Within LDA, neutral antisite K on the Lu sublattice in KLuF4 (potassium lutetium tetrafluoride) (R-3m) (24-site supercell, all Δμ = 0 relative to the elemental phases) (remark: doubtful: it includes the strain energy of another functional's geometry) is found to have an E_form of 11.94 eV.

SiGe3S4Se4 (P1) was studied in PBEsol (remark: doubtful), where its hole effective mass (harmonic mean over directions) equals 0.562 m_e.